First-principles data

We ran rSCAN on ordered Nb₀.₅Ta₀.₅ (Pm3̄m) and found that its density of states within about 0.2 eV of the Fermi level is 1.427 states/eV per atom and its mean Fermi velocity is 5.498 10⁵ m/s.

When YSc₂AlN₄ (I4̄m2) is calculated with PET-OMat-S (machine-learned potential) (remark: without LO-TO splitting), the highest zone-center phonon is 615 cm-1.